DFT results

AsP, (112̄0) slab, about 9 Å thick, with silicon in place of the outermost arsenic by DFT-PBE => work function Φ 5.10 eV
WGeSi [Cmcm], (010) surface, 4.0 Å film by DFT-r2SCAN => work function Φ 4.45 eV
rock-salt YAs [Fm-3m], (001) surface, 11.5 Å film by DFT-PBEsol => work function Φ 4.05 eV
rock-salt niobium carbide(001) surface, 11.2-Å-thick slab by PW91 => work function Φ 3.74 eV [observed: NbC (Fm-3m): work function 4.02 eV (298 K)]
3R-niobium disulfide, free-standing 2D crystal, 3-layer-thick film by DFT (LDA) => work function Φ 6.37 eV
AlGa(101̄0) surface [R3̄m], 6.7-Å-thick slab by PBE+D3 => work function Φ 4.33 eV
NiRuSi₄, (101) slab, slab thickness ca. 13 Å, Miller indices {111} referred to the underlying cubic lattice by vdW-DF-cx => work function Φ 5.11 eV
BLaNNi(100) surface [P4/nmm], 3.7-Å-thick slab by DFT-r2SCAN => work function Φ 2.64 eV
TiTaSiGe [Pmmn], (100) surface, 5.4 Å film by DFT-PBEsol => work function Φ 4.25 eV
CoCu(112̄0) surface [P6̄m2], 4.9-Å-thick slab by DFT-PBE => work function Φ 3.83 eV
orthorhombic TiNiSi [Pnma], (001) surface, 10.5 Å film by DFT-PBE => work function Φ 3.90 eV
Pt₂Si₃(0001) surface [P6₃/mmc], 12.1-Å-thick slab by DFT-PBEsol => work function Φ 4.35 eV
AlBBe, (110) slab, about 9 Å thick, with zinc in place of the outermost aluminum by PBEsol+D3 => work function Φ 4.96 eV
NaCl-type ytterbium telluride(001) surface, 12.5-Å-thick slab by DFT-r2SCAN => work function Φ 2.91 eV
AlN₅Sc₄(100) surface [C2/m], 18.2-Å-thick slab by DFT-PBE => work function Φ 3.20 eV
titanium trichloride, free-standing 2D crystal by RPBE => work function Φ 5.27 eV
rock-salt tantalum carbide(110) surface [Fm3̄m], 6.3-Å-thick slab by DFT-PBEsol => work function Φ 4.27 eV [observed: TaC (Fm-3m): work function 3.7 eV (approximate, in vacuum)]
GaLi₂PTe(110) surface [P4/mmm], 10.1-Å-thick slab by DFT-PBE => work function Φ 4.45 eV
magnesium iodide, Li_Mg defect in a sheet, substitution level 1/12 by DFT-r2SCAN => work function Φ 6.75 eV
CoAg [R-3m], (11-20) surface, 5.4 Å film by revPBE => work function Φ 3.77 eV
rock-salt lanthanum phosphide(001) surface, 18.1-Å-thick slab by DFT-PBEsol => work function Φ 3.58 eV
W3MoSi8 [Immm], (010) surface, 11.8 Å film by vdW-DF-cx => work function Φ 4.48 eV
BiGeSbTe₄, Ga_Ge defect in a sheet, substitution level 1/4 by DFT-PBEsol (remark: doubtful) => work function Φ 4.86 eV
NbSTe [R3m], free-standing 2D crystal, 2-layer-thick film by DFT (LDA) (remark: doubtful) => work function Φ 5.15 eV